{"compound": "Zn2MgCaSe4", "space_group": "Amm2", "method": "r2SCAN", "volume per atom [Å³ per atom]": 27.8}
{"compound": "Hf4TiN5", "space_group": "I4/m", "system": "(100) surface, 7.0 Å film", "method": "r2SCAN", "surface energy [J/m2]": 2.15}
{"compound": "NpAs", "space_group": "Fm-3m", "system": "(001)-oriented surface, 14.3 Å film", "method": "PBEsol", "surface energy [J/m2]": 1.06}
{"compound": "rhombohedral beta-CuCNS", "system": "copper-site molybdenum (Mo_Cu), 1 in 8", "method": "r2SCAN", "net spin magnetization integrated over the cell [Bohr magnetons]": 1, "maximum atom-resolved spin moment [Bohr magnetons]": 0.396}
{"compound": "Ga2PtBa", "space_group": "R-3m", "method": "r2SCAN", "near-Fermi-level density of states (DOS, window half-width ≈ 0.4 eV) [states/eV per atom]": 0.650}
{"compound": "Ni8Ru", "space_group": "I4/mmm", "system": "(101)-oriented surface, 12.7 Å film", "method": "PET-OMat-S (machine-learned potential)", "surface energy [J/m2]": 2.38}
{"compound": "Y4CTe2", "space_group": "C2/m", "method": "r2SCAN", "unit-cell edge length a [Å]": 12.21, "cell length b [Å]": 3.914, "unit-cell edge length c [Å]": 8.224, "mass density [g/cm3]": 5.884, "mean nearest-neighbor separation [Å]": 2.661, "conventional-cell β [degrees]": 116.6}
{"compound": "Ca3Ni2Ga4", "space_group": "C2/m", "method": "PBEsol", "Θ_D (elastic) [K]": 273.5}
{"compound": "Al2CoY", "space_group": "Cmcm", "method": "PBEsol+DMFT", "largest persistent d-electron local moment in the paramagnet [Bohr magnetons]": 0.133, "largest instantaneous d-shell moment m_inst [Bohr magnetons]": 1.368, "quasiparticle mass enhancement": 1.157}
{"compound": "Pb3Sn2S3Se2", "space_group": "Cm", "system": "I substituting for Se (next to 6 Pb), 1 in 6", "method": "r2SCAN", "remark": "doubtful: the cells may differ in a second way, such as a distortion that only some of them made, so their differences needn't come from the stated change", "calculated largest spacing between adjacent energy levels near the Fermi level [eV]": 0.270, "calculated energy gap between occupied and unoccupied states [eV]": 0.000}
{"compound": "Si5C", "space_group": "P2/m", "system": "Sb substituting for Si (site 3 of 5), 1 in 20", "method": "vdW-DF2", "near-Fermi-level density of states (DOS, window half-width ≈ 0.4 eV) [states/eV per atom]": 0.102}
{"compound": "Sc2SeSTe", "space_group": "Cm", "method": "TM", "remark": "doubtful: it includes the strain energy of another functional's geometry", "energy relative to the composition-weighted average of Sc2Se2Te and Sc2S2Te in their R3m forms [meV/atom]": 6.656}